* pristine Ru(0001) compared with an amorphous Si3N4 surface carrying 4.3 NH2 and 4.3 NH groups per nm², initial uptake of tricarbonyl(2,3-dimethylbutadiene)ruthenium after the inhibitor (dimethylamino)trimethylsilane (100 Pa; a full layer wherever it stays), under 10 Pa of precursor: transition-state theory on r2SCAN+rVV10 (no better than guessing on published processes) (remark: this method missed its lab check on sticking probabilities; first steps on ideal surfaces, not a film's selectivity; one patch of a glass that a learned potential made; the slab has a lower form; this approach missed its lab check on selectivity; uptake on Ru(0001) is rough) log10[uptake rate on Ru(0001) / uptake rate on Si3N4] at 150 °C 2.9, log10[uptake rate on Ru(0001) / uptake rate on Si3N4] at 250 °C 1.8, log10[uptake rate on Ru(0001) / uptake rate on Si3N4] at 350 °C 1.2